Computed values

When non-crystalline Ni₆₀Nb₄₀ (spin-restricted, neighbours counted up to 0.45 Å beyond the summed covalent radii) is calculated with r²SCAN (remark: a learned potential made the glass), the Nb-Nb partial coordination number is 5.80, the average coordination number of Nb by Ni is 8.88, the average coordination number of Ni by Nb is 5.92 and the Ni-Ni partial coordination number is 5.44.